[LAK] GaCl3 [C2/m]: unit-cell edge length a = 11.985 Å, length of lattice vector b = 6.745 Å, c lattice constant = 6.916 Å, interaxial angle β = 124.75 degrees